First-principles data

SiH3* on NiSi2(111) (Si-terminated) with 13.0 Ni per nm² pre-adsorbed (surface cell area 1.15 nm²) was studied in rev-vdW-DF2, where its net Bader charge on the adsorbate equals 0.13 e, its work function change on adsorption equals -0.12 eV and its highest harmonic wavenumber of the adsorbate equals 2157 cm-1.

gaseous Me2NNH2 (name: 1,1-dimethylhydrazine) was studied in binary-encounter-Bethe (BEB) theory on G0W0 levels//ωB97X-D3(BJ) (remark: not checked against measurements), where its total electron-impact ionization cross section at 70 eV equals 11.2 Å², its total electron-impact ionization cross section at 100 eV equals 11.0 Å², its total electron-impact ionization cross section at 200 eV equals 8.82 Å², its total electron-impact ionization cross section at 500 eV equals 5.20 Å² and its total electron-impact ionization cross section at 1000 eV equals 3.16 Å².

Within rev-vdW-DF2 with HSE06 band edges, interstitial Zn in BiSbTe3 [P2/m] (an ordered alloy, with the pure elements as reservoirs) (remark: an unsure finite-size correction; a lower state may be missing; not checked against measurements) is found to have a formation energy with Fermi level in mid gap of 0.35 eV and a most stable charge with Fermi level in mid gap of 2 e.

Within r²SCAN on HSE06 geometries, the Si–Sc complex (Si_Hf–Sc_Hf) in monoclinic HfO2 (charge -2, spin 1/2, about C1 symmetry, nucleus: O with 1 Si at 1.66 Å, 1 Hf at 2.07 Å and 1 Sc at 2.19 Å, 1.66 Å from the atom with the most spin) is found to have a quadrupole coupling eQVzz/h of ¹⁷O of -2.94 MHz and a net spin on the atom (in its Voronoi cell) of 0.054 electrons.

Within HSE06 on r²SCAN geometries, an O atom (bonded to 1 In, 1 Ga and 1 Zn; 2.83 Å from the defect) at an O vacancy holding two H (charge +2; as one H on metal and a hydroxyl; the missing O was bonded to 3 In and 1 Zn; nearest metals In at 2.1 Å, In at 2.3 Å, Zn at 2.3 Å, In at 2.6 Å and Ga at 3.3 Å) in In-Ga-Zn oxide (amorphous, 4:1:1 metal atomic ratio) (remark: such values missed their lab check; a learned potential made the glass) is found to have a quadrupole coupling C_Q of ¹⁷O of 4.97 MHz.

Within RPBE-D3(0) on r²SCAN+rVV10 geometries, one He atom on free-standing monolayer h-BN with a 13-atom hole (the three rings about one B) whose 9 rim atoms each carry one H (remark: r2SCAN+rVV10 missed its lab check on the few such cases measured) is found to have an adsorption energy (in its physisorption well, negative if bound) of -0.048 eV.

Within ωB97M-V/C-PCM//B3LYP-D4, the aqueous oxidation of the Si-H bond of SiH2(GeH3)-H (a cluster model of SiGe) by ClO⁻ (3 further explicit waters, etchant at 1 mol/L, multistep oxidation) (remark: this method missed its lab check) is found to have a Gibbs energy of the reactant complex relative to the separated reactants (25 °C) of 40.0 kJ/mol, a Gibbs energy of the first transition state relative to the separated reactants (Si-O forms, 25 °C) of 38.7 kJ/mol, a Gibbs energy of the intermediate relative to the separated reactants (adduct, 25 °C) of 37.9 kJ/mol, a Gibbs energy of the second transition state relative to the separated reactants (H-O forms, Si-H breaks and O-Cl breaks, 25 °C) of 88.7 kJ/mol and a Gibbs energy of the product complex relative to the separated reactants (25 °C) of -376.8 kJ/mol.

Within ωB97M-V//r²SCAN+rVV10, the reaction Hf(PMe3)* + 4 F* → Hf vacancy + HfF4(PMe3)(g) at a top Hf atom (originally bonded to 6 F) on a-HfOF2 (1.39 nm² surface cell) (remark: not checked against measurements; one site of one small amorphous model) is found to have a desorption energy of the etch product of 3.37 eV.

Within r²SCAN on HSE06 geometries, substitutional Li on the Zr site (Li_Zr) in monoclinic ZrO2 [P2_1/c] (charge -2, spin 1/2, about C1 symmetry, nucleus: O with 3 Zr at 2.05 to 2.20 Å, 2.72 Å from the atom with the most spin) (remark: this charge is never the stable one; in a test radical the isotropic part was over 25% off the all-electron value) is found to have an isotropic ¹⁷O hyperfine coupling a of -12.8 MHz and an axial ¹⁷O hyperfine coupling b (A∥ = a + 2b) of -9.49 MHz.

Within r²SCAN ΔSCF, an In atom (with a share of the trapped electrons; neighbours O at 2.11, 2.11, 2.26 and 2.42 Å; nearest metal Ga at 2.74 Å; 1.66 Å from the defect) at an O vacancy with one H 3.6 Å away (charge -1; as H on metal; the missing O was bonded to 3 In and 1 Ga; the metals nearest to the vacant site are Ga at 1.3 Å, In at 1.7 Å, In at 2.6 Å, In at 2.6 Å and In at 3.7 Å) in amorphous In-Ga oxide (In:Ga = 3:1) (remark: not checked against measurements; a learned potential made the glass; metals trap two of the electrons, and in HSE06 such forms are almost never as stable as charge +1; without the cell's charged background, about 0.2 eV higher per unit of positive charge) is found to have a core-level In 3d binding-energy shift (relative to its element's mean in the defect-free film) of -0.63 eV.

Within hybrid DFT (HSE06), Mg at an interstitial site (Mg_i) in Bi3SbTe6 [R-3m] (ordered phase of the alloy) is found to have a distance from the Mg atom to its nearest neighbour, Te (charge +2) of 2.92 Å.

Within RPBE//rev-vdW-DF2, the reaction Ni(EtCp)2* → Ni(EtCp)* + (EtCp)* on Al-terminated Ni2Al3(10-11) (remark: DFT didn't follow the whole path; the saddle is mainly another motion than the bond's breaking) is found to have an activation barrier from the adsorbed reactant of 1.15 eV and an energy of the transition state relative to the gas-phase reactant of 0.46 eV.

An O atom (bonded to 3 In and 1 Zn at 1.91 to 2.30 Å) in In-Ga-Zn oxide (amorphous, 1:1:2 metal atomic ratio) (melt-quench model no. 7, without defects) was studied in r²SCAN with semicore states (remark: such values missed their lab check; a learned potential made the glass), where its quadrupole coupling C_Q of ¹⁷O equals -2.45 MHz.

Within PBEsol on r²SCAN geometries, interstitial H (4.0 Å into the electrode from the electrode's outer plane; nearest its centre are H at 0.0 Å, Ti at 2.0 Å and Al at 2.0 Å) in a stack of metal-insulator-metal stack (amorphous HfO2, Ti3AlC(001) electrodes) (remark: atoms' shifts narrowly missed their lab check; one small model of the interface; the stack's own moments are left out) is found to have an initial-state C 1s binding-energy shift caused by the defect (one atom 3.0 Å from the defect's centre) of 0.02 eV, an initial-state Ti 2p binding-energy shift caused by the defect (one atom 3.5 Å from the defect's centre) of 0.01 eV and an initial-state Ti 2p binding-energy shift caused by the defect (mean over 5 atoms 3.6 Å from the defect's centre) of 0.01 eV.

Substitutional Os on the Ge site (Os_Ge) in rutile GeO2 (charge +1, spin 3/2, about D2h symmetry, nucleus: O with 3 Ge at 1.88 to 1.91 Å, 3.45 Å from the atom with the most spin, mean of 4 alike) was studied in r²SCAN on HSE06 geometries (remark: the ground state is unsure), where its quadrupole coupling eQVzz/h of ¹⁷O equals 8.00 MHz and its net spin on the atom (in its Voronoi cell) equals 0.012 electrons.

Within PBEsol on r²SCAN geometries, Na migration by the interstitial mechanism in Ti3SiC2 [P63/mmc] (remark: not checked against measurements) is found to have a migration barrier (within the (001) plane) of 0.22 eV, a upper bound on the migration barrier (in all three dimensions) of 6.40 eV and a solution energy at the highest saddle (against bulk Na) of 4.11 eV.

Within r²SCAN ΔSCF on HSE06 geometries, a Ga atom (bonded to 1 O at 2.04 Å and 3 As at 2.42 to 2.49 Å; 2.4 Å from the defect's centre; 1.1 Å into the GaAs from the interface) at an As dangling bond (backed by three Ga) (charge -1; 0.7 Å into the GaAs from the interface) in a stack of GaAs(110)–HfO2 interface structure (remark: atoms' shifts narrowly missed their lab check; one small model of the interface) is found to have a core-level Ga 2p binding-energy shift (relative to the mean line inside the GaAs without the defect) of -0.16 eV.

a lone platinum adatom on monolayer WS2 was studied in HSE06+D3(BJ)//r²SCAN+rVV10 (remark: the same calculation in r2SCAN+rVV10 missed its lab check on metal adatoms), where its adsorption energy from the free atom (negative if bound) equals -2.725 eV.

Substitutional Cu on the Si site (Cu_Si) in HfSiO4 [I4_1/amd] (best-case growth conditions for incorporation, μ_Cu = -0.47 eV and μ_Si = -7.1 eV with the elemental standard states as zero) was studied in r²SCAN with HSE06 band edges (remark: not checked against measurements), where its formation energy with Fermi level at valence band top (charge +1) equals 3.17 eV, its formation energy with Fermi level at valence band top (charge 0) equals 3.78 eV, its formation energy with Fermi level at valence band top (charge -1) equals 5.48 eV, its formation energy with Fermi level at valence band top (charge -2) equals 8.69 eV and its formation energy with Fermi level in mid gap equals 1.45 eV.

Within transition-state theory with Eckart tunneling on ωB97M-V//ωB97X-D3(BJ), the ligand-exchange pathway from MoF5 + SiCl4 to MoClF4 + SiCl3F in the gas phase (remark: not checked against measurements) is found to have a log10 of the reaction probability per collision (100 °C, high-pressure limit) of -10.2, a log10 of the reaction probability per collision (200 °C, high-pressure limit) of -9.2, a log10 of the reaction probability per collision (300 °C, high-pressure limit) of -8.6 and a log10 of the reaction probability per collision (400 °C, high-pressure limit) of -8.1.

An O atom (bonded to 1 Ga and 3 Zn; 3.94 Å from the defect) at interstitial H (charge +1; as a hydroxyl; nearest metals Zn at 2.5 Å, Ga at 2.5 Å, Zn at 2.6 Å, Zn at 2.9 Å and Zn at 3.1 Å) in amorphous ternary oxide containing gallium and zinc in a mole ratio of 1 to 2 was studied in DFT (r2SCAN) (remark: not checked against measurements; a learned potential made the glass; without the cell's charged background, about 0.2 eV higher per unit of positive charge; with the core hole its sign may differ), where its initial-state O 1s binding-energy shift (relative to its element's mean in the defect-free film) equals 0.48 eV and its initial-state O 1s binding-energy shift (relative to the same atom without the defect) equals 0.27 eV.

germanium in place of an copper atom in amorphous Cu50Zr50 (sample mean, one value per site) was studied in RPBE on r²SCAN geometries (remark: not checked against measurements; a learned potential made the glass; some hops end in hardly any well; only 2 sites gave a value; sites were chosen for an easy hop of the host's atom), where its barrier to hop into a neighbouring Cu vacancy equals 0.22 eV.

Within DFT (PBEsol), tetragonal (P42/nmc) ZrO2 with Mg on 3.12% of the cation sites, compensating vacancies on 1.56% of the O sites and uncompensated vacancies on 1.56% of the O sites (stress-free, one quasi-random Zr31MgO62 cell) (remark: not checked against measurements) is found to have a shortest edge of the pseudocubic cell of 5.065 Å, a middle edge of the pseudocubic cell of 5.065 Å and a longest edge of the pseudocubic cell of 5.162 Å.

Within r²SCAN + T-matrix and Boltzmann transport, substitutional Ir on the Ga site (Ir_Ga) in gallium arsenide (GaAs) (N_defect = 1E+20 cm-3, zero defect charge) (remark: this method missed its lab check; rough, as its electronic state depends on the k-points; rough, as its distortion may be an artifact of one k-point) is found to have a lattice thermal conductivity at 300 K (free paths limited by boundaries to 20 nm) of 5.11 W/(m K), a lattice thermal conductivity at 300 K (free paths limited by boundaries to 100 nm) of 8.68 W/(m K) and a lattice thermal conductivity at 300 K (free paths limited by boundaries to 1000 nm) of 11.5 W/(m K).